[optPBE-vdW] WMoPtAl₉ (P312, No. 149), W_Al⁰ (site 2 of 4), supercell of 36 atoms: density of states N(E) averaged over approximately EF ± 0.4 eV = 0.514 states/eV per atom
[hybrid DFT (HSE06)] Fe5Co3PtNi (P4mm), (110) surface, 7.7 Å film: density of states N(E) averaged over approximately EF ± 0.2 eV = 0.141 states/eV per atom, spin polarization near the Fermi level = 23.45 %, largest local magnetic moment (spin contribution) = 3.510 Bohr magnetons
[DFT (PBEsol)] Co₄PdAl₅ (P4/mmm, No. 123), (101) face, 11.0 Å slab: total magnetic moment per atom = 0.2 μB/atom
[DFT (PBEsol)] CePd₂Zn₃ (P6/mmm, No. 191), Ga_Zn, 1 out of 18: a-axis length = 5.225 Å, lattice constant c = 4.321 Å, average distance from the dopant site to its 8 nearest neighbors = 2.635 Å, relative change in volume per atom = 0.045 %
[DFT (PBEsol)] La3B2N4 (Immm), (100) surface, 3.6 Å film: surface energy per unit area = 1.1 J/m²
[DFT (r2SCAN)] K₂PuCl₆ (C2/m, No. 12), (001) face, 12.0 Å slab: total magnetic moment per atom = 0.4 μB/atom
[DFT (r2SCAN)] MgMnCu₂S₄ (I-42m, No. 121): cell volume per atom = 19 Å³ per atom
[PET-OMat-S+D3(BJ) (machine-learned potential)] Ga₄SiGeTe₂ (I-4, No. 82): cell volume per atom = 26 Å³ per atom
[hybrid DFT (HSE06)] Y₆CSe₅ (C2/m, No. 12), (010) face, 17.8 Å slab: vacuum work function = 2.7 eV
[WC] Ti2V3Si4 (P21/c), (100) surface, 12.1 Å film: vacuum work function = 4.6 eV
[vdW-DF-cx] Ti₂NbRu₃ (P4/mmm, No. 123), Pd_Ru (site 3 of 4), 16.7% Pd substitution: density of states N(E) averaged over approximately EF ± 0.4 eV = 0.868 states/eV per atom
[hybrid DFT (HSE06)] SrMg₂In₆ (Immm, No. 71), v_Sr⁰, supercell of 36 atoms: density of states N(E) averaged over approximately EF ± 0.4 eV = 0.323 states/eV per atom
[SCAN] AlGa₃P₂Sb₂ (Pm, No. 6) (remark: doubtful: it includes the strain energy of another functional's geometry): formation energy referenced to the Pmn21 phases of Ga₂PSb and Al₂PSb = -16.68 meV/atom
[DFT (PBEsol)] BaCaMo₂O₈ (I-4, No. 82) (remark: doubtful): average electron effective mass = 2.23 mₑ
[DFT (PBEsol)] Co₂Cu₅ (R-3m, No. 166), (11-20) face, 3.7 Å slab (remark: doubtful): density of states N(E) averaged over approximately EF ± 0.2 eV = 0.519 states/eV per atom, spin polarization near the Fermi level = -45.39 %
[SevenNet-0 (machine-learned potential)] Sc₂NiAl₄Si₂ (I4/mmm, No. 139): frequency of the lowest Γ-point optical mode (negative values denote imaginary frequencies) = 93.43 cm^-1
[DFT (PBEsol)] Pt₃In₂ (P6₃/mmc, No. 194), Ge_In (site 1 of 3), 1 out of 16: density of states N(E) averaged over approximately EF ± 0.4 eV = 0.224 states/eV per atom
[RS-DDH] α-tellurium dioxide (P4₁2₁2, No. 92), Cr_Te, 1 out of 8 (remark: doubtful): theoretical E_gap (HOMO-LUMO) = 3.148 eV
[hybrid DFT (HSE06)] CrRu₅ (Cm, No. 8), (010) face, 5.3 Å slab: vacuum work function = 4.6 eV
[hybrid DFT (HSE06)] Ir2PtNiAl4 (P4mm), Zn substituting for Ir (8-fold site), 1 in 8: density of states N(E) averaged over approximately EF ± 0.4 eV = 0.226 states/eV per atom
[DFT (PBEsol)] FeCo₇ (P-6m2, No. 187): density of states N(E) averaged over approximately EF ± 0.2 eV = 0.967 states/eV per atom, spin polarization near the Fermi level = -46.31 %, isotropic shear modulus μ (Hill approximation) = 95.97 GPa, isotropic Young's modulus in the Voigt–Reuss–Hill (VRH) scheme = 252.3 GPa, second-order elastic constant C11 = 377.4 GPa, second-order elastic constant C12 = 198.0 GPa
[DFT (PBEsol)] Ca₃Pd₂In₃Ge (P-62m, No. 189): second-order elastic constant C44 = 35.80 GPa, Poisson's ratio from the Hill-averaged bulk and shear moduli = 0.285, polycrystalline longitudinal sound velocity = 4.087 km/s, S-wave velocity of the polycrystalline material = 2.240 km/s, θD from elastic constants = 263.5 K
[mBEEF] Ag₅Cu₄ (I4/mmm, No. 139), Ni_Cu (8-fold site), 25% Ni substitution: density of states N(E) averaged over approximately EF ± 0.4 eV = 0.396 states/eV per atom
[DFT (r2SCAN)] MgSc₄PdCu₂ (R-3m, No. 166), (11-20) face, 9.3 Å slab: surface energy per unit area = 1.2 J/m²
[MACE-MPA-0 (machine-learned potential)] MnAl₃ (P4₂/mnm, No. 136): cell volume per atom = 16 Å³ per atom
[r²SCAN+rVV10] MgLaRu (P31m), Au substituting for Ru (next to 3 La and 6 Mg), 1 in 9: density of states N(E) averaged over approximately EF ± 0.4 eV = 0.510 states/eV per atom
[HSEsol] Cs₄HClBr₂ (P2/m, No. 10), I_Cl, 1 out of 4: theoretical largest energy gap near the Fermi level = 4.150 eV, theoretical E_gap (HOMO-LUMO) = 4.150 eV
[r²SCAN+SOC] Hf₅Te₄ (I4/m, No. 87), Ru_Hf (12-fold site), 1 out of 15: density of states N(E) averaged over approximately EF ± 0.4 eV = 0.581 states/eV per atom
[HISS] CoNiW₂P₄ (P-3m1, No. 164): theoretical band-gap energy = 0.0 eV
[hybrid DFT (HSE06)] BaAu₂SnS₄ (I222, No. 23), Cl_S, 1 out of 16: theoretical E_gap (HOMO-LUMO) = 0.903 eV, M_tot per cell = 1 Bohr magnetons, largest local magnetic moment (spin contribution) = 0.199 Bohr magnetons
[DFT (r2SCAN)] Zr₂FeSi₂ (C2/m, No. 12): theoretical band-gap energy = 0.0 eV
[mTASK] La₅P₄As, thin (001)-oriented layer, ~11 Å thick ({110} of the parent cubic lattice), outermost La replaced by Sc: density of states N(E) averaged over approximately EF ± 0.2 eV = 0.357 states/eV per atom